First-principles data

With rev-vdW-DF2, we obtain for the band of the bend of OH bonded to Si and Y (one mode per cell) at the reacting site after the step Y-O-H* + HfCl4 → Y-O-HfCl3* + HCl (earlier: YCp3 binds at O-H and loses Cp as CpH, then H2O replaces the grafted group's Cp with OH, releasing CpH (twice)) on α-cristobalite SiO2(101) with 4.9 single silanols per nm² (1.6 nm² cell) (remark: not checked against measurements; one OH had gained or lost an atom beforehand, which the equation doesn't show; the product may have lower forms) an out-of-plane IR intensity per cell of 52 km/mol.